{"formula": "Sc4P3", "sg": "R-3m", "xc": "DFT-r2SCAN", "CIELAB lightness L*": 63, "colour parameter a*": 0.00, "CIELAB b*": -8, "CIELAB chroma C*": 8}
{"formula": "tetragonal BaLa₂ZnO₅", "sg": "I4/mcm", "xc": "DFT-r2SCAN", "electric field gradient Vzz at Ba [×10²¹ V/m²]": -6.10, "asymmetry parameter of the electric field gradient at Ba": 0.00, "magnitude of e²qQ/h at the Ba site [MHz]": 34.8, "max. NQR freq. (Ba) [MHz]": 17.4, "electric field gradient Vzz at La [×10²¹ V/m²]": 7.39, "asymmetry parameter of the electric field gradient at La": 0.26}
{"formula": "orthorhombic Sr₂InRhO₅", "sg": "Cmc2₁", "xc": "DFT-r2SCAN", "electron effective mass [m_e]": 0.73}
{"formula": "triclinic C₁₆H₁₃BrN₂O₄S", "sg": "P-1", "xc": "r2SCAN+rVV10", "magnitude of e²qQ/h at the Br site [MHz]": 552, "max. NQR freq. (Br) [MHz]": 277}
{"formula": "hexagonal LaIn₃", "sg": "P6₃/mmc", "xc": "DFT-r2SCAN", "ε″ (interband, 3 eV)": 7.8, "ε″ (interband, 5 eV)": 6.9}
{"formula": "YCoGe2", "sg": "Cmcm", "xc": "DFT-r2SCAN", "incompressibility [GPa]": 115}
{"formula": "Cs2PaPu2Se6", "sg": "C2/m", "xc": "r2SCAN+rVV10 shifted to the HSE06 gap", "refractive index at 589 nm nearly normal to the ab plane": 2.07, "refractive index along the b axis at 589 nm": 2.34, "n(589 nm) at 3° from the a axis": 2.61}
{"formula": "SrCu3Ru4O12", "sg": "Im-3", "xc": "DFT-r2SCAN", "PDOS(EF) of strontium 4d orbitals per eV per atom of Sr": 0.042, "PDOS(EF) of copper 3d orbitals per eV per atom of Cu": 0.075, "PDOS(EF) of ruthenium 4d orbitals per eV per atom of Ru": 1.01, "PDOS(EF) of oxygen 2p orbitals per eV per atom of O": 0.14}
{"formula": "tetragonal Hf₂Ni₂Rh₄C", "sg": "I4/mmm", "xc": "DFT-r2SCAN", "E_form [eV/atom]": -0.7}
{"formula": "orthorhombic V₂Ni₃Rh₃", "sg": "Pmmm", "xc": "DFT-r2SCAN", "ρ × λ (worst axis) [×10⁻¹⁶ Ω m²]": 18.9, "transport spin polarization Pt [%]": -29}
{"formula": "orthorhombic YScSi₂", "sg": "Amm2", "xc": "DFT-r2SCAN", "mean net atomic charge of Y from Bader analysis [e]": 1.51, "mean net atomic charge of Sc from Bader analysis [e]": 1.46, "mean net atomic charge of Si from Bader analysis [e]": -1.49}
{"formula": "orthorhombic BaPdAl₃", "sg": "Cmcm", "xc": "DFT-r2SCAN", "density of states at the Fermi level [per eV per atom]": 0.37}
{"formula": "trigonal Ni₄B₂S₆O₂₅", "sg": "P-3", "xc": "r2SCAN+U", "d ln M/d ln V": -0.02, "incompressibility K [GPa]": 68.5}
{"formula": "rhombohedral LaRhCuZn", "sg": "R3m", "xc": "DFT-r2SCAN", "magnitude of e²qQ/h at the Zn site [MHz]": 24.2, "max. NQR freq. (Zn) [MHz]": 7.27}
{"formula": "GdNpPO", "sg": "Pmc21", "xc": "DFT-r2SCAN", "Gd–O nearest-neighbor distance [Å]": 2.30, "Np–O nearest-neighbor distance [Å]": 2.35, "Gd–P nearest-neighbor distance [Å]": 2.72}
{"formula": "monoclinic Ba₂Sr", "sg": "Cm", "xc": "DFT-r2SCAN", "net spin moment [μB/atom]": 0.0}